Simulation summary

ωB97X-D3(BJ) predicts that the RhH(CO)2···SiHCl3 product complex formed by gas-phase ligand exchange between RhCl(CO)2 and SiH2Cl2 (in the singlet electronic state) has an entropy change from the isolated reactants at 298 K and 1 bar of -175.7 J/(mol K), a rhodium–silicon interatomic distance for the additional bond joining the reactants of 2.29 Å, a MBO(Rh–Si) for the additional bond between reactants 1 and 2 of 0.90, a rhodium–hydrogen interatomic distance for the additional bond joining the reactants of 1.66 Å, a MBO(Rh–H) for the additional bond between reactants 1 and 2 of 0.56 and an overall charge on the first reactant's atoms by Hirshfeld (stockholder) partitioning of 0.16 e.
ωB97X-D3(BJ) predicts that the product complex of the gas-phase ligand exchange Ti(N(CH3)2)4 + AlH3 → TiH(N(CH3)2)3 + AlH2(N(CH3)2) (singlet) has an entropy change from the isolated reactants at 298 K and 1 bar of -186.4 J/(mol K), a nitrogen–aluminum interatomic distance for the additional bond joining the reactants of 1.93 Å, a MBO(N–Al) for the additional bond between reactants 1 and 2 of 0.64 and an overall charge on the first reactant's atoms by Hirshfeld (stockholder) partitioning of 0.17 e.
ωB97X-D3(BJ) gives the pre-reaction adduct for gas-phase formation of MoO(OH)Cl3 and SiCl(OSiH3)3 from MoOCl4 and Si(OH)(OSiH3)3 (singlet; second reactant: a molecular model of a lone silanol; surface modeled: silica) an entropy change from the isolated reactants at 298 K and 1 bar of -200.7 J/(mol K) and an overall charge on the first reactant's atoms by Hirshfeld (stockholder) partitioning of 0.00 e.
ωB97X-D3(BJ) predicts that the reactant complex of the gas-phase reaction Al(CH3CH(CH3)O)(CH3)2 + HOSiH2OSiH2OH → Al(OSiH2OSiH2OH)(CH3CH(CH3)O)(CH3) + CH4 (singlet; second reactant: a molecular model of a pair of neighbouring silanols; surface modeled: silica) has an entropy change from the isolated reactants at 298 K and 1 bar of -216.8 J/(mol K), an oxygen–silicon interatomic distance for the additional bond joining the reactants of 1.92 Å, a MBO(O–Si) for the additional bond between reactants 1 and 2 of 0.53 and an overall charge on the first reactant's atoms by Hirshfeld (stockholder) partitioning of 0.02 e.